DFT results

[optB88-vdW//rev-vdW-DF2] ALD surface step N2H4* + F* → NH2NH* + HF* on Mo(321) with 10.8 nm⁻² of preadsorbed F, supercell area of 1.11 nm² (remark: the same calculation in rev-vdW-DF2 missed its lab check on clean surfaces' barriers; the layer rearranges into a higher form than its reference, and a lower one may exist): energy barrier measured from the isolated adsorbed reactants = 0.99 eV